DFT results

Oxygen diffusing interstitially in CuAl2 (copper dialuminide) (I4/mcm) (fastest diffusion direction [001], 1 bar O2, dilute limit assumed, compound formation neglected) was studied in r2SCAN+rVV10 + harmonic transition-state theory on rescaled r2SCAN geometries and vibrations (remark: not checked against measurements; beyond the dilute limit, so only a formal value), where its log₁₀ of the permeability Φ (atoms m⁻¹ s⁻¹) at 100 °C equals 54.3, its log₁₀ of the permeability Φ (atoms m⁻¹ s⁻¹) at 400 °C equals 38.0 and its log₁₀ of the permeability Φ (atoms m⁻¹ s⁻¹) at 800 °C equals 30.5.